Cu-decorated Σ7(321)/[-111] STGB in fcc-Ir, dopant on Ir site, 3.62 dopant atoms/nm² by r2SCAN meta-GGA -> shortest copper-iridium distance 2.70 Å, net atomic charge of the Cu solute from Bader analysis 0.38 e, expansion normal to the boundary relative to the clean boundary -0.05 Å